- cluster of 4 Mo atoms on the clean Ti termination of TiN(111), lowest heaped or upright form: DFT-PBEsol (remark: includes a change of the slab's own moment; the slab's magnetism may be an artefact) shortest Mo-Mo distance within the cluster 2.28 Å, shortest distance to a surface Ti atom 2.63 Å, net Bader charge on the cluster -1.63 e, net Hirshfeld spin moment on the cluster 0.0 μB, adhesion energy against the free cluster frozen in this shape (positive if bound) 13.33 eV